{"compound": "Li2MoO4", "space_group": "Pc", "system": "no spin", "method": "r2SCAN meta-GGA", "calculated density [g/cm3]": 3.10, "E_coh per atom [eV/atom]": 5.17, "lab value": "Li2MoO4 (R-3): density 3.03 g/cm³ (single crystal)"}
{"compound": "orthorhombic MgB2C2", "space_group": "Pnnm", "method": "r2SCAN meta-GGA", "calculated density [g/cm3]": 2.53, "formation energy ΔEcp relative to the most competing phases [meV atom⁻¹]": -113, "E_coh per atom [eV/atom]": 6.09}
{"compound": "hexagonal Be2Pt3Y", "space_group": "P6/mmm", "method": "DFT (PBE)", "calculated density [g/cm3]": 12.66, "formation energy ΔEcp relative to the most competing phases [meV atom⁻¹]": -73, "E_coh per atom [eV/atom]": 5.69, "Fermi-level density of states [per eV per atom]": 0.25}
{"compound": "orthorhombic Cu2GeSe2S", "space_group": "Imm2", "method": "r2SCAN+rVV10", "calculated density [g/cm3]": 5.35, "formation energy ΔEcp relative to the most competing phases [meV atom⁻¹]": 32, "E_coh per atom [eV/atom]": 3.77, "Fermi-level density of states [per eV per atom]": 0.15}